1. CaZnAl in C2/m, no. 12, Mg_Zn center, 1 in every 12 substituted: r2SCAN meta-GGA DOS near E_F (about ±0.4 eV) 0.439 states/eV per atom
2. IrPt2Al4 in C2/m, no. 12: r2SCAN+SOC DOS near E_F (about ±0.4 eV) 0.130 states/eV per atom
3. LaYAg2 in Fm-3m, no. 225: HSE06 hybrid DFT DOS near E_F (about ±0.4 eV) 0.681 states/eV per atom
4. Ba2Au in P-3m1, no. 164, Cd_Au center, 1 in every 9 substituted: r2SCAN meta-GGA DOS near E_F (about ±0.4 eV) 0.872 states/eV per atom
5. VCu3Ru5 in Imm2, no. 44: HSE03 DOS near E_F (about ±0.4 eV) 0.658 states/eV per atom
6. GaAl5 in P-3m1, no. 164, Ga_Al⁰ center (site 1 of 3), 24-atom host supercell: optB86b-vdW DOS near E_F (about ±0.4 eV) 0.407 states/eV per atom
7. Rh2AgZn3 in P4/mmm, no. 123: r2SCAN meta-GGA DOS near E_F (about ±0.4 eV) 0.275 states/eV per atom
8. YSc2Pd4In in R-3m, no. 166: DFT-LDA DOS near E_F (about ±0.4 eV) 0.614 states/eV per atom